Computed values

formula  symmetry  case  theory  remark  result
Ti3Bi  C2  -  HSE06  -  mean density of states in a window of roughly ±0.4 eV centred on E_F 0.615 states/eV per atom
Li2IrI3Br3  P1, no. 1  -  HSE06+D3(BJ)  doubtful: the cells may be in different spin or electronic states, so their differences needn't come from the stated change  mean density of states in a window of roughly ±0.4 eV centred on E_F 0.283 states/eV per atom; formation energy referenced to the P-31m phases of Li2IrBr6 and Li2IrI6 -0.774 meV/atom
Ca2Zn7Cu5Ge4  Fmm2, no. 42  -  r²SCAN  -  mean density of states in a window of roughly ±0.4 eV centred on E_F 0.275 states/eV per atom; formation energy referenced to the P4/mmm phases of CaCu6Ge2 and CaZn6Ge2 -35.47 meV/atom
WZnAl2  I-4m2, no. 119  neutral Zn-on-W antisite (ZnW), supercell size: 36 atoms  r2SCAN-L  -  mean density of states in a window of roughly ±0.4 eV centred on E_F 0.209 states/eV per atom
Ti2Co  I4/mcm  neutral Ti-on-Co antisite, 24-atom cell  LDA  -  mean density of states in a window of roughly ±0.4 eV centred on E_F 1.393 states/eV per atom
RhAg2In  P4/mmm, no. 123  -  GGA-PBEsol  -  mean density of states in a window of roughly ±0.4 eV centred on E_F 0.277 states/eV per atom
Mg4IrRhSn2  P-6m2, no. 187  -  HSEsol  -  mean density of states in a window of roughly ±0.4 eV centred on E_F 0.325 states/eV per atom
NiCo2O4  I41/amd  -  vdW-DF  -  mean density of states in a window of roughly ±0.4 eV centred on E_F 0.566 states/eV per atom; spin polarization near the Fermi level -63.09 %; maximum site-projected spin moment 1.314 Bohr magnetons